Simulation summary

Y6NiSi2S14 in P3 by r2SCAN meta-GGA → K_0 72 GPa